DFT results

Formula  System  Method  Remark  Result
gaseous CoMe(CO)4  name: tetracarbonyl(methyl)cobalt  binary-encounter-Bethe (BEB) theory on Hartree-Fock orbitals with an ωB97M-V threshold  not checked against measurements; its ionization threshold is unsure; Hartree-Fock's electronic state may differ from DFT's  σ_max (total electron-impact ionization) 15.5 Å²; electron kinetic energy at the ionisation cross-section peak (E_peak) 102 eV
gaseous CuCl(OH)  name: chloro(hydroxo)copper  binary-encounter-Bethe (BEB) theory on Hartree-Fock orbitals with an ωB97M-V threshold  not checked against measurements; Hartree-Fock's electronic state may differ from DFT's  σ_max (total electron-impact ionization) 7.89 Å²; electron kinetic energy at the ionisation cross-section peak (E_peak) 83 eV
gaseous IrO2Br  name: bromodioxoiridium  binary-encounter-Bethe (BEB) theory on Hartree-Fock orbitals with an ωB97M-V threshold  not checked against measurements; Hartree-Fock's electronic state may differ from DFT's  σ_max (total electron-impact ionization) 10.1 Å²; electron kinetic energy at the ionisation cross-section peak (E_peak) 84 eV
gaseous TeCl(NMe2)  name: chloro(dimethylamido)tellurium  binary-encounter-Bethe (BEB) theory on Hartree-Fock orbitals with an ωB97M-V threshold  not checked against measurements  σ_max (total electron-impact ionization) 15.5 Å²; electron kinetic energy at the ionisation cross-section peak (E_peak) 68 eV
gaseous Ru(CO)5  name: pentacarbonylruthenium  binary-encounter-Bethe (BEB) theory on Hartree-Fock orbitals with an ωB97M-V threshold  not checked against measurements; Hartree-Fock's electronic state may differ from DFT's  σ_max (total electron-impact ionization) 17.3 Å²; electron kinetic energy at the ionisation cross-section peak (E_peak) 94 eV
gaseous SiMe(vinyl)  name: methyl(vinyl)silicon  binary-encounter-Bethe (BEB) theory on Hartree-Fock orbitals with an ωB97M-V threshold  not checked against measurements  σ_max (total electron-impact ionization) 11.7 Å²; electron kinetic energy at the ionisation cross-section peak (E_peak) 64 eV
gaseous SeO(OH)  name: hydroxooxoselenium  binary-encounter-Bethe (BEB) theory on Hartree-Fock orbitals with an ωB97M-V threshold  not checked against measurements  σ_max (total electron-impact ionization) 6.31 Å²; electron kinetic energy at the ionisation cross-section peak (E_peak) 86 eV
gaseous InEt2  name: diethylindium  binary-encounter-Bethe (BEB) theory on Hartree-Fock orbitals with an ωB97M-V threshold  not checked against measurements  σ_max (total electron-impact ionization) 16.0 Å²; electron kinetic energy at the ionisation cross-section peak (E_peak) 71 eV
gaseous MgH  name: magnesium monohydride  binary-encounter-Bethe (BEB) theory on Hartree-Fock orbitals with an ωB97M-V threshold  not checked against measurements  σ_max (total electron-impact ionization) 4.81 Å²; electron kinetic energy at the ionisation cross-section peak (E_peak) 36 eV
gaseous RhCp(CO)(SMe2)  name: carbonyl(cyclopentadienyl)(dimethyl sulfide)rhodium  binary-encounter-Bethe (BEB) theory on Hartree-Fock orbitals with an ωB97M-V threshold  not checked against measurements; Hartree-Fock's electronic state may differ from DFT's  σ_max (total electron-impact ionization) 28.3 Å²; electron kinetic energy at the ionisation cross-section peak (E_peak) 76 eV
gaseous CF2=CFCH=CH2  name: 1,1,2-trifluoro-1,3-butadiene  binary-encounter-Bethe (BEB) theory on Hartree-Fock orbitals with an ωB97M-V threshold  -  σ_max (total electron-impact ionization) 10.1 Å²
gaseous Ta(NH2)4  name: tetraamidotantalum  binary-encounter-Bethe (BEB) theory on Hartree-Fock orbitals with an ωB97M-V threshold  not checked against measurements; Hartree-Fock's electronic state may differ from DFT's  σ_max (total electron-impact ionization) 15.8 Å²; electron kinetic energy at the ionisation cross-section peak (E_peak) 75 eV
gaseous Zn(SMe)  name: (methanethiolato)zinc  binary-encounter-Bethe (BEB) theory on Hartree-Fock orbitals with an ωB97M-V threshold  not checked against measurements  σ_max (total electron-impact ionization) 10.1 Å²; electron kinetic energy at the ionisation cross-section peak (E_peak) 64 eV
gaseous SnF4(OMe2)  name: (dimethyl ether)tetrafluorotin  binary-encounter-Bethe (BEB) theory on Hartree-Fock orbitals with an ωB97M-V threshold  not checked against measurements  σ_max (total electron-impact ionization) 12.7 Å²; electron kinetic energy at the ionisation cross-section peak (E_peak) 104 eV
gaseous GeCl(NMe2)  name: chloro(dimethylamido)germanium  binary-encounter-Bethe (BEB) theory on Hartree-Fock orbitals with an ωB97M-V threshold  not checked against measurements  σ_max (total electron-impact ionization) 14.3 Å²; electron kinetic energy at the ionisation cross-section peak (E_peak) 70 eV
gaseous SiMe(OMe)  name: methoxo(methyl)silicon  binary-encounter-Bethe (BEB) theory on Hartree-Fock orbitals with an ωB97M-V threshold  not checked against measurements  σ_max (total electron-impact ionization) 10.6 Å²; electron kinetic energy at the ionisation cross-section peak (E_peak) 72 eV
gaseous Cr(OH)  name: hydroxochromium  binary-encounter-Bethe (BEB) theory on Hartree-Fock orbitals with an ωB97M-V threshold  not checked against measurements; Hartree-Fock's electronic state may differ from DFT's  σ_max (total electron-impact ionization) 5.60 Å²; electron kinetic energy at the ionisation cross-section peak (E_peak) 80 eV
gaseous AsH(NHMe)2  name: bis(methylamino)arsine  binary-encounter-Bethe (BEB) theory on Hartree-Fock orbitals with an ωB97M-V threshold  not checked against measurements  σ_max (total electron-impact ionization) 14.4 Å²; electron kinetic energy at the ionisation cross-section peak (E_peak) 73 eV
gaseous GeCl(NH2)  name: amidochlorogermanium  binary-encounter-Bethe (BEB) theory on Hartree-Fock orbitals with an ωB97M-V threshold  not checked against measurements  σ_max (total electron-impact ionization) 9.14 Å²; electron kinetic energy at the ionisation cross-section peak (E_peak) 67 eV
gaseous SiCl3(OSiH3)  name: trichloro(siloxy)silane  binary-encounter-Bethe (BEB) theory on Hartree-Fock orbitals with an ωB97M-V threshold  not checked against measurements  σ_max (total electron-impact ionization) 16.0 Å²; electron kinetic energy at the ionisation cross-section peak (E_peak) 74 eV
gaseous Ge(O)Me  name: methyloxogermanium  binary-encounter-Bethe (BEB) theory on Hartree-Fock orbitals with an ωB97M-V threshold  not checked against measurements; its ionization threshold is unsure  σ_max (total electron-impact ionization) 7.40 Å²; electron kinetic energy at the ionisation cross-section peak (E_peak) 72 eV
gaseous GeEtCl3  name: trichloro(ethyl)germane  binary-encounter-Bethe (BEB) theory on Hartree-Fock orbitals with an ωB97M-V threshold  not checked against measurements  σ_max (total electron-impact ionization) 16.9 Å²; electron kinetic energy at the ionisation cross-section peak (E_peak) 72 eV
gaseous SnBrI3  name: bromotriiodotin  binary-encounter-Bethe (BEB) theory on Hartree-Fock orbitals with an ωB97M-V threshold  not checked against measurements  σ_max (total electron-impact ionization) 22.1 Å²; electron kinetic energy at the ionisation cross-section peak (E_peak) 56 eV
gaseous Ge(GeH3)Cl3  name: trichloro(germyl)germane  binary-encounter-Bethe (BEB) theory on Hartree-Fock orbitals with an ωB97M-V threshold  not checked against measurements  σ_max (total electron-impact ionization) 16.1 Å²; electron kinetic energy at the ionisation cross-section peak (E_peak) 67 eV